{"compound": "La₂Rb₂Se₆U", "space_group": "C2/m", "method": "r2SCAN+rVV10", "effective mass of holes in the b direction [m_0]": 33}